With r2SCAN+rVV10//rev-vdW-DF2, we obtain for the reaction Al(N(CH3)2)2(Cp)* → Al(N(CH3)2)2* + (Cp)* on Al-terminated Ni2Al3(10-11) (remark: this method puts whole depositions too far uphill; an adsorbate's ring lies on the surface, and has nearly left its metal) a reaction energy (each species adsorbed separately) of -0.33 eV.
With rev-vdW-DF2, we obtain for the reaction RhCp(CO)2* + H* → Rh(CO)2* + CpH* on Rh(100) (remark: this method puts whole depositions too far uphill; an adsorbate's ring lies on the surface, and has nearly left its metal) a reaction energy (each species adsorbed separately) of -0.08 eV.
Calculations on an O atom (in C9H17N2O3Zr; bonded to O and C; accepting an H bond from O) of the adsorbed product of the step O-Zr(C5H5)(NMe2)2* + O3 → O-Zr(C5H5)(NMe2)(NMeCH2-OOOH)* (earlier: ZrCp(NMe2)3 binds at O-H and loses NMe2 as HNMe2) on SiO$_2$(101) (α-cristobalite, single SiOH: 4.9 nm⁻²) (coverage 0.61 per nm²) with r2SCAN ΔSCF on r2SCAN+rVV10 geometries (remark: not checked against measurements; the product may have lower forms) yield an initial-state part of the O 1s shift (relative to O bonded to O in gaseous O3) of -0.62 eV.
With r2SCAN meta-GGA, we obtain for vacancy-assisted Pd migration in RuSi (#221) (on Ru's site, paired with a vacancy of Ru) (remark: not checked against measurements; an upper bound; activation energies built on it missed their lab check) a migration barrier (in all three dimensions) of 3.95 eV and a top of the highest hop in which the guest moves (above the lowest guest-vacancy pair) of 2.24 eV.
Calculations on the O self-interstitial paired with Zr-site Hf (O$_\text{i}$–Hf$_\text{Zr}$) in m-ZrO$_2$ (charge -1, spin 1/2, about C1 symmetry, nucleus: Zr with 8 O at 2.07 to 2.33 Å, 2.11 Å from the atom with the most spin) with PBEsol on HSE06 geometries (remark: this charge is never the stable one; the isotropic part is numerically unsure by about 3 MHz; the isotropic part lacks core polarization) yield an isotropic ⁹¹Zr hyperfine coupling a of 11.9 MHz.
Calculations on an O atom (neighbours Ga at 1.88 Å (which has 4 O), In at 2.10 Å (6 O), Zn at 2.22 Å (5 O), In at 2.36 Å (5 O); 2.82 Å from the defect) at an O vacancy (charge +2; the missing O was bonded to 1 In, 1 Ga and 2 Zn; nearest metals In at 2.3 Å, Zn at 2.4 Å, Zn at 2.5 Å, Ga at 2.8 Å and Zn at 3.4 Å) in amorphous InGaZnO4 of low density (5.24 g/cm³) with r2SCAN with half a core hole (remark: such values missed their lab check; a learned potential made the glass) yield a shift of the onset of the O K-edge absorption (relative to the same atom without the defect) of -0.92 eV and a shift of the centroid of the O K-edge absorption (relative to the same atom without the defect) of -0.44 eV.
Calculations on a N interstitial paired with a substitutional S atom (N$_\text{i}$–S$_\text{Si}$) in Si (charge 0, spin 1/2, about Cs symmetry, nucleus: S with 3 Si at 2.30 to 2.34 Å, part of the defect, 2.34 Å from the atom with the most spin) with DD-PBE0 on HSE06 geometries (remark: the cell is far too small for this state; the isotropic part lacks core polarization) yield an isotropic ³³S hyperfine coupling a of 136 MHz and an axial ³³S hyperfine coupling b (A∥ = a + 2b) of 2.39 MHz.
Calculations on the ligand transfer F* + CCl4 → Cl* + CFCl3, which hands Cl to a top Hf atom (originally bonded to 5 F and 3 O) on F-terminated m-HfO$_2$($\bar{1}$11) (18.3 F nm⁻²) (1.31 nm² cell) with ωB97M-V//r2SCAN+rVV10 (remark: not checked against measurements; other bonds change too; the product has a lower form; the starting site has a lower form; the surface is metastable, as it has a lower form) yield a reaction energy (from the separated reactants to the separated products) of 1.01 eV and a desorption energy of the gaseous product of 0.66 eV.